When the reaction [C2H2N3]* + Hf(NMe2)4 → NMe2* + [C2H2N3]Hf(NMe2)3 (Hf(NMe2)4 = tetrakis(dimethylamido)hafnium) at a full inhibitor layer of 1,2,4-triazole (bound by triazole + OH* → C2H2N3* + H2O; 3.4 per nm²) on amorphous SiO2 with 4.1 OH per nm² (1.45 nm² cell) is calculated with r2SCAN+rVV10 (remark: not checked against measurements; from a constrained structure, not a true saddle; one patch of a glass that a learned potential made; the slab has a lower form), the transition-state energy (relative to the separated reactants) is -0.30 eV and the activation barrier (from the adsorbed state) is 0.77 eV.
When the reaction RuO4 → RuO3* + O* at a full inhibitor layer of trimethoxy(propyl)silane (bound by Si(nPr)(OMe)3 → SiC6H15O3* + ½ H2; 1.9 per nm²) on clean ruthenium (0001) surface (surface cell area 1.57 nm²) is calculated with rev-vdW-DF2//r2SCAN+rVV10 (remark: not checked against measurements; a structure isn't fully relaxed; from a constrained structure, not a true saddle; its electronic state is in doubt), the transition-state energy (relative to the separated reactants) is -4.08 eV and the shift of the transition-state energy by the inhibitor (inhibited less uninhibited surface, each at its best site) is 0.46 eV.
When the reaction [C6H6N]* + Zr(NMe2)4 → NMe2* + [C6H6N]Zr(NMe2)3* (Zr(NMe2)4 = tetrakis(dimethylamido)zirconium) at a full inhibitor layer of aniline (bound by aniline → C6H6N* + ½ H2; 4.5 per nm²), less one molecule per cell, on TiN(100) (clean surface) (surface cell area 1.78 nm²) is calculated with r2SCAN+rVV10 (remark: not checked against measurements; an unconfirmed saddle), the transition-state energy (relative to the separated reactants) is 0.72 eV and the activation barrier (from the adsorbed state) is 1.49 eV.
When the reaction Si-CH3 + HF → Si-F + CH4 of one molecule with one Si-CH3 bond in Si₃₆N₂₂C₂₈H₅₄ model of a-SiCN:H at 39 at% H (at a typical Si–C linkage of 1.87 Å, target Si bonded to 2 N and 2 C, leaving C to 3 H and 1 Si, with Si–C–X angles of 107°, 111° and 115°) is calculated with PBE0-D3(BJ) on r2SCAN+rVV10 geometries (remark: barely checked against measurements; the glass is a bond-switching model; probably about 0.2 eV too low, to judge by coupled cluster on molecules), the transition-state energy (relative to the free gas and the empty glass) is 1.68 eV and the activation barrier (from the molecule's lowest state beside the bond) is 1.27 eV.
We ran rev-vdW-DF2//r2SCAN+rVV10 on the reaction Ru(tmm)(CO)3 → Ru(tmm)(CO)2* + CO (Ru(tmm)(CO)3 = tricarbonyl(trimethylenemethane)ruthenium) at a full inhibitor layer of methanesulfonic acid (bound by MeSO3H + NH2* → CH3SO3* + NH3; 3.4 per nm²) on amorphous Si₃N₄ with 4.3 NH₂ and 4.3 NH per 100 Å² of surface (surface cell area 1.16 nm²) (remark: not checked against measurements; from a constrained structure, not a true saddle; its edge-sharing tetrahedra may be unusually reactive; one patch of a glass that a learned potential made; the slab has a lower form) and found that its transition-state energy (relative to the separated reactants) is 3.52 eV, its activation barrier (from the adsorbed state) is 4.06 eV and its shift of the transition-state energy by the inhibitor (inhibited less uninhibited surface, each at its best site) is 2.53 eV.
We ran rev-vdW-DF2//r2SCAN+rVV10 on the reaction Ru(EtCp)2 → Ru(EtCp)* + EtCp* (Ru(EtCp)2 = bis(ethylcyclopentadienyl)ruthenium) at a full inhibitor layer of pyridine (bound by pyridine → C5H4N* + ½ H2; 4.7 per nm²) on clean tungsten (110) surface (surface cell area 1.48 nm²) (remark: not checked against measurements; from a constrained structure, not a true saddle; the inhibitors move aside, over an unknown barrier) and found that its transition-state energy (relative to the separated reactants) is 7.65 eV, its activation barrier (from the adsorbed state) is 8.30 eV and its shift of the transition-state energy by the inhibitor (inhibited less uninhibited surface, each at its best site) is 10.54 eV.
When the reaction O-H* + Ru(EtCp)2 → O-Ru(EtCp)* + EtCpH (Ru(EtCp)2 = bis(ethylcyclopentadienyl)ruthenium) at a full inhibitor layer of bis(dimethylamino)dimethylsilane (bound by SiMe2(NMe2)2 + H* → SiC4H12N* + C2H7N; 1.8 per nm²) on amorphous Al2O3 with 7.2 OH per nm² (1.11 nm² cell) is calculated with r2SCAN+rVV10 (remark: not checked against measurements; one patch of a glass that a learned potential made; the slab has a lower form), the transition-state energy (relative to the separated reactants) is 2.73 eV, the activation barrier (from the adsorbed state) is 3.44 eV, the shift of the transition-state energy by the inhibitor (inhibited less uninhibited surface, each at its best site) is 1.86 eV, the reaction energy (from the separated reactants to the adsorbed products) is 2.36 eV and the reaction energy (from the separated reactants to the separated products) is 3.09 eV.
We ran rev-vdW-DF2//r2SCAN+rVV10 on the reaction [C5H4N]* + Hf(MeCp)2Me(OMe) → Me* + [C5H4N]Hf(MeCp)2(OMe)* (Hf(MeCp)2Me(OMe) = methoxo(methyl)bis(methylcyclopentadienyl)hafnium) at a full inhibitor layer of pyridine (bound by pyridine → C5H4N* + ½ H2; 4.7 per nm²) on clean copper (111) surface (surface cell area 1.48 nm²) (remark: not checked against measurements; from a constrained structure, not a true saddle) and found that its transition-state energy (relative to the separated reactants) is 5.27 eV and its activation barrier (from the adsorbed state) is 5.88 eV.